r2SCAN+rVV10 run on SiO₂(101) (α-cristobalite, OSiMe3: 2.4 nm⁻², OH: 2.4 nm⁻²), C atom (in C5H10O2; bonded to 3 H and C; one of 3 alike) of reacted tBuCOOH (turned into C6H13O2 (with CH3 from the slab, on Si)), coverage 0.61 × 10¹⁴ cm⁻² (remark: one of several forms of this termination; other products may be lower) finished: bond length C-H = 1.09 Å, bond length C-C = 1.53 Å, height above the adsorbate-free surface's top heavy atom = 2.0 Å